Computed values

| formula | system | method | remark | result |
|---|---|---|---|---|
| Ge–Ge oxidation in GeH(GeH3)(OH)–GeH3 (Ge cluster model) by HO2⁻(aq) | +3 explicit H2O, 1 M etchant, 1-step oxidation | B3LYP-D4/C-PCM | this method missed its lab check; ωB97M-V's barriers for Ge and SiGe are far above those from measured etch rates | Gibbs energy rise at 25 °C (between the two points that set ωB97M-V's barrier) 77.0 kJ/mol |
| aqueous cleavage of the Si-Si bond of SiH3-SiH3 (a cluster model of silicon) by two HF | direct mechanism with no adduct intermediate, 3 additional explicit waters, preformed etchant complex at 1 mol/L | DLPNO-CCSD(T)/CBS//B3LYP-D4 plus ωB97M-V/SMD solvation | this method missed its lab check | Gibbs energy of the reactant complex relative to the separated reactants (25 °C) 30.4 kJ/mol; Gibbs energy of the transition state relative to the separated reactants (Si-F forms, Si-Si breaks and 5 H transfers, 25 °C) 130.4 kJ/mol; Gibbs energy of the product complex relative to the separated reactants (25 °C) -55.6 kJ/mol |
| t-ZrO2 (110) slab in vacuum (P42/nmc, 6 cation layers) | indexed using lattice parameters 3.6, 3.6 and 5.2 Å, applied biaxial strain of +3%, nothing adsorbed, symmetry-restricted geometry | r²SCAN+rVV10 | not checked against measurements; keeps its phase only while its symmetry is held | surface energy (mean of both faces, relative to the equally strained crystal) 2.31 J/m²; energy relative to the bulk monoclinic (P21/c) phase without strain 806.3 meV per cation; energy above the lowest structure found for this film 242 meV per cation; magnitude of the difference between its faces' vacuum levels 0.00 eV |
| gas-phase dissociative ionization e⁻ + n-C3F7 → C2F5 + CF2⁺ + 2 e⁻ | parent molecule: heptafluoropropyl radical | B2GP-PLYP-D3(BJ)//ωB97X-D3(BJ) | not checked against measurements | thermochemical threshold energy at 0 K 13.54 eV |